Simulation summary

gas-phase reaction SiH2(NMe2)2 + H2O → SiH(NMe2)2(OH) + H2 | transition-state theory on ωB97M-V//PBE0-D3(BJ) (remark: not checked against measurements; the barrier from the reactants' complex may be much higher) | log10 of the rate per molecule in s⁻¹ under 100 Pa of the co-reactant (200 °C): -11.4 | log10 of the rate per molecule in s⁻¹ under 100 Pa of the co-reactant (300 °C): -9.1 | log10 of the rate per molecule in s⁻¹ under 100 Pa of the co-reactant (400 °C): -7.4
gas-phase reaction Zr(OtBu)4 + NH3 → Zr(NH2)(OtBu)3 + tBuOH | transition-state theory on ωB97M-V//PBE0-D3(BJ) (remark: not checked against measurements; the saddle lies below the separated products; the barrier from the reactants' complex may be much higher) | log10 of the rate per molecule in s⁻¹ under 100 Pa of the co-reactant (200 °C): -4.4 | log10 of the rate per molecule in s⁻¹ under 100 Pa of the co-reactant (300 °C): -3.6 | log10 of the rate per molecule in s⁻¹ under 100 Pa of the co-reactant (400 °C): -3.1
gas-phase reaction W(OiPr)6 + H2O → W(OH)(OiPr)5 + iPrOH | transition-state theory on ωB97M-V//PBE0-D3(BJ) (remark: not checked against measurements; the barrier from the reactants' complex may be much higher) | log10 of the rate per molecule in s⁻¹ under 100 Pa of the co-reactant (200 °C): -8.2 | log10 of the rate per molecule in s⁻¹ under 100 Pa of the co-reactant (300 °C): -6.4 | log10 of the rate per molecule in s⁻¹ under 100 Pa of the co-reactant (400 °C): -5.1
gas-phase reaction Ge(NMe2)4 + H2S → Ge(NMe2)3(SH) + HNMe2 | transition-state theory on ωB97M-V//PBE0-D3(BJ) (remark: not checked against measurements; the barrier from the reactants' complex may be much higher) | log10 of the rate per molecule in s⁻¹ under 100 Pa of the co-reactant (200 °C): -5.3 | log10 of the rate per molecule in s⁻¹ under 100 Pa of the co-reactant (300 °C): -4.0 | log10 of the rate per molecule in s⁻¹ under 100 Pa of the co-reactant (400 °C): -3.1
gas-phase reaction Sr(Me-amd)2 + H2O → Sr(OH)(Me-amd) + HMe-amd, Me-amd: N,N'-dimethylacetamidinato | transition-state theory on ωB97M(2)//PBE0-D3(BJ) (remark: not checked against measurements; the saddle lies below the separated products; the reactants first form a complex; the barrier from the reactants' complex may be much higher) | log10 of the rate per molecule in s⁻¹ under 100 Pa of the co-reactant (200 °C): 5.4 | log10 of the rate per molecule in s⁻¹ under 100 Pa of the co-reactant (300 °C): 6.1 | log10 of the rate per molecule in s⁻¹ under 100 Pa of the co-reactant (400 °C): 6.6
gas-phase reaction Ge(dmamp)2 + NH3 → Ge(NH2)(dmamp) + Hdmamp, dmamp: 1-dimethylamino-2-methyl-2-propoxo | transition-state theory on ωB97M(2)//PBE0-D3(BJ) (remark: not checked against measurements; the barrier from the reactants' complex may be much higher) | log10 of the rate per molecule in s⁻¹ under 100 Pa of the co-reactant (200 °C): -8.2 | log10 of the rate per molecule in s⁻¹ under 100 Pa of the co-reactant (300 °C): -6.4 | log10 of the rate per molecule in s⁻¹ under 100 Pa of the co-reactant (400 °C): -5.1
gas-phase reaction Mg(Me-amd)2 + H2O → Mg(OH)(Me-amd) + HMe-amd, Me-amd: N,N'-dimethylacetamidinato | transition-state theory on r²SCAN-D4//PBE0-D3(BJ) (remark: not checked against measurements; the saddle lies below the separated products; the reactants first form a complex; the barrier from the reactants' complex may be much higher) | log10 of the rate per molecule in s⁻¹ under 100 Pa of the co-reactant (200 °C): 3.7 | log10 of the rate per molecule in s⁻¹ under 100 Pa of the co-reactant (300 °C): 4.7 | log10 of the rate per molecule in s⁻¹ under 100 Pa of the co-reactant (400 °C): 5.4
gas-phase reaction AlH3 + NH3 → AlH2(NH2) + H2 | transition-state theory on ωB97M(2)//PBE0-D3(BJ) (remark: not checked against measurements; the barrier from the reactants' complex may be much higher) | log10 of the rate per molecule in s⁻¹ under 100 Pa of the co-reactant (200 °C): 2.2 | log10 of the rate per molecule in s⁻¹ under 100 Pa of the co-reactant (300 °C): 2.4 | log10 of the rate per molecule in s⁻¹ under 100 Pa of the co-reactant (400 °C): 2.6
gas-phase reaction MoO2(iPr-amd)2 + H2 → MoO2H(iPr-amd) + HiPr-amd, iPr-amd: N,N'-diisopropylacetamidinato | transition-state theory on ωB97M-V//PBE0-D3(BJ) (remark: not checked against measurements) | log10 of the rate per molecule in s⁻¹ under 100 Pa of the co-reactant (200 °C): -13.1 | log10 of the rate per molecule in s⁻¹ under 100 Pa of the co-reactant (300 °C): -10.2 | log10 of the rate per molecule in s⁻¹ under 100 Pa of the co-reactant (400 °C): -8.2
the gas-phase reaction Ru(MeCp)(dmpd) + NH3 → Ru(MeCp)(NH2) + Hdmpd, dmpd: 2,4-dimethylpentadienyl | transition-state theory on ωB97M-V//PBE0-D3(BJ) (remark: not checked against measurements; the saddle lies below the separated products; the barrier from the reactants' complex may be much higher) | log10 of the rate per molecule in s⁻¹ under 100 Pa of the co-reactant (200 °C): -13.0 | log10 of the rate per molecule in s⁻¹ under 100 Pa of the co-reactant (300 °C): -9.0 | log10 of the rate per molecule in s⁻¹ under 100 Pa of the co-reactant (400 °C): -6.9
gas-phase reaction Hf(OMe)4 + HF → HfF(OMe)3 + MeOH | transition-state theory on ωB97M-V//PBE0-D3(BJ) (remark: not checked against measurements; the reactants first form a complex; the barrier from the reactants' complex may be much higher; at the collision or kT/h limit) | log10 of the rate per molecule in s⁻¹ under 100 Pa of the co-reactant (300 °C): 6.9
gas-phase reaction NbI5 + H2O → NbI4(OH) + HI | transition-state theory on PBE0-D3(BJ) (remark: not checked against measurements; the barrier from the reactants' complex may be much higher) | log10 of the rate per molecule in s⁻¹ under 100 Pa of the co-reactant (200 °C): -0.3 | log10 of the rate per molecule in s⁻¹ under 100 Pa of the co-reactant (300 °C): 0.2 | log10 of the rate per molecule in s⁻¹ under 100 Pa of the co-reactant (400 °C): 0.5